According to HSE06, an iron interstitial defect in ordered AlSb₀.₁₂₅As₀.₈₇₅ (F-43m, cubic) (alloy with ordered site occupancies) (remark: a lower state may be missing; less sure for a partly filled d or f shell; a charge may not be stable; this method missed its lab check) has a (2+/+) thermodynamic transition level above the valence band edge of 0.06 eV and a (2+/+) thermodynamic transition level below the conduction band edge of 1.60 eV.

According to optB86b-vdW, bilayer GeI₂ at 0° twist with the stacking sequence AbC AbC (stacking order: bottom → top, anions: uppercase) (remark: not checked against measurements; sensitive to the choice of valence shells) has a vertical distance between the nearest atomic planes of adjacent layers of 3.358 Å.

At the HSE06 level, C_O with an additional H near the a-SiO₂/a-InGaZnO₄ interface, model 2 (depth in a-InGaZnO₄ = 1.9 Å, relative to interface 1) (remark: one site in one model; one charge is only metastable; the passivant doesn't stay bonded at the defect; includes a wider rearrangement of the stack; an unsure charge correction; its depth differs with its charge; this method missed its lab check) shows a defect level (+5/+4) above EV of a-InGaZnO₄ of 4.68 eV.

According to optB88-vdW//rev-vdW-DF2, Hf(CH3O)(MeCp)2(CH3) adsorbed on Si-terminated HfSi(210) (axes b < c < a) (remark: the same calculation in rev-vdW-DF2 missed its lab check) has an adsorption energy E_ads (negative = bound) of -2.05 eV and a formation energy relative to Hf(s), CH₄(g), H₂O(g) and H₂(g) of 8.98 eV.

At the r²SCAN+rVV10//rev-vdW-DF2 level, the reaction NiCp(NO)* → Ni(Cp)* + NO* on Al/Ni-terminated NiAl(110) precovered with 22.4 Ni per nm² (0.94 nm² cell) (remark: the same calculation in rev-vdW-DF2 missed its lab check on clean surfaces' barriers; the surface itself rearranges; may include the slab's own magnetism; the layer rearranges into a higher form than its reference, and a lower one may exist; an adsorbed state may be short-lived) shows a forward barrier Ea,fwd, referenced to the adsorbed reactant of 0.14 eV.

According to PBE0-D3(BJ) on r²SCAN+rVV10 geometries, one HF molecule in amorphous Si₅₂N₅₆H₁₆ (a model of Si-rich SiN:H at 13 at.% H concentration) (min.-energy site, 1 cell, d(center–nearest atom) = 2.32 Å in pristine glass, min. contact d(H···N) = 1.67 Å) (remark: not checked against measurements; the glass is a bond-switching model; for the intact gas, which may also react with the glass) has a solution energy (relative to the free gas, negative if bound) of -0.65 eV.

At the RPBE on r²SCAN+rVV10 geometries level, a shorted capacitor of polar (Pca21) Hf0.5Zr0.5O2 (001) between Ta-ended TaN(111) electrodes (8 cation planes thick, ordered alloy, rock-salt TaN strained to fit the film, abrupt single-domain model, polarization counted from cubic fluorite, with 1 O added for each outermost cation at its top interface, polarized toward the top interface) (remark: the same calculation in HSE06 missed its lab check; an electrode reconstructed) shows an electron injection barrier at the electrode from which the polarization points away of 0.89 eV, an n-type Schottky barrier with polarisation pointing towards the interface of 0.63 eV, a Φp (P pointing away from the interface) of 3.28 eV and a hole SBH at the interface on the head side of the polarization vector of 3.54 eV.

According to a mean-field microkinetic model on optB88-vdW//rev-vdW-DF2 (worse than guessing on published processes), thermal ALD of W on W(110) from WOCl4, then Al(CH3)3 (doses: 10 Pa for 2 s then 100 Pa for 10 s, with 5 s purges) (remark: this model missed its lab check; saturation is unsure, as dense layers rebuild the surface; no growth of W, with solid C favoured; that may be false, as this functional puts deposition too far uphill) has a net W atom uptake per ALD cycle at 100 °C of 0.00 atoms/nm², a net W atom uptake per ALD cycle at 200 °C of 0.00 atoms/nm², a net W atom uptake per ALD cycle at 300 °C of 0.00 atoms/nm² and a net W atom uptake per ALD cycle at 400 °C of 0.00 atoms/nm².

At the DD-r²SCAN level, a zinc–cobalt defect pair (Zn(Si)–Coᵢ) in diamond cubic Si (Fd-3m, cubic) (spin magnetic moments of 0 and 1 μB in charge states +1 and 0, respectively) (remark: may be a broken-symmetry spin state; the spin is unsure; from an extrapolated curve; such values missed their lab check) shows a Franck–Condon shift dFC in charge state +1, from the geometry of charge state 0 of 0.08 eV and a Huang–Rhys factor in charge state +1, starting from the geometry of charge state 0 of 4.2.

At the HSE06 level, an aluminum–magnesium defect pair (Al(Ga)–Mg(Ga)) in β-Ga₂O₃ (charge 0, spin 1/2, on the Ga site with 6 O at a mean 2.00 Å and the Ga site with 6 O at a mean 2.00 Å, about C1 symmetry, nucleus: Mg with 6 O at 1.97 to 2.17 Å, part of the defect, 2.17 Å from the atom with the most spin) shows a ²⁵Mg quadrupolar coupling constant CQ of 8.10 MHz, an electric field gradient asymmetry parameter of 0.74, a Voronoi spin population of the atom of -0.004 electrons, a s-orbital spin population in the atom's PAW sphere of -0.001 electrons and a p-projected spin magnetization within the atom's PAW sphere of -0.001 electrons.

At the r²SCAN level, an O atom (bonded to 1 In and 2 Ga; 3.91 Å from the defect) at interstitial H (charge -1; as a hydroxyl; nearest metals In at 2.6 Å, Ga at 2.8 Å, In at 2.9 Å, Ga at 3.0 Å and In at 3.1 Å) in amorphous In-Ga-Zn oxide (In:Ga:Zn = 2:3:1) (remark: not checked against measurements; a learned potential made the glass; metals trap two of the electrons, and in HSE06 such forms are almost never as stable as charge +1; includes a lasting rearrangement of the glass; without the cell's charged background, about 0.2 eV higher per unit of positive charge; with the core hole its sign may differ) shows an initial-state O 1s binding energy relative to the average for oxygen in the defect-free film of -0.10 eV and a ΔEB(O 1s, initial state) with respect to the same site in the defect-free cell of 0.17 eV.

According to HSE06, an aluminum–carbon defect pair (Al(Si)–C(Si)) in β-Si₃N₄ (lowest formation energy configuration for each q) (remark: the supercell may bias an open shell's anisotropy; not checked against measurements) has a change in defect formation energy at -1.5% volumetric strain under hydrostatic deformation, charge state 0 of -12 meV, a change in defect formation energy at +1.5% volumetric strain under hydrostatic deformation, charge state 0 of -1 meV, a strain-induced shift in formation energy under -2% in-plane biaxial strain on (001), charge state q = 0 of 221 meV, a strain-induced shift in formation energy under +2% in-plane biaxial strain on (001), charge state q = 0 of -357 meV, a formation enthalpy change of the defect in charge state 0 with uniaxial loading along [100] to -1% strain, preferred orientation of -64 meV and a formation enthalpy change of the defect in charge state 0 with uniaxial loading along [100] to +1% strain, preferred orientation of -122 meV.